- In5P3As2 (Cm): PET-OMAD-S (machine-learned potential) shear modulus (Hill average) 28.78 GPa, Young's modulus (Hill average) 74.48 GPa, Poisson's ratio (Hill average) 0.294, Vickers hardness (empirical estimate) 4.345 GPa, longitudinal speed of sound in a polycrystal 4.389 km/s, transverse speed of sound in a polycrystal 2.371 km/s